{"formula": "LaTaO4", "sg": "Cmc21", "xc": "hybrid DFT (HSE06)", "net moment [μB/atom]": 0.00}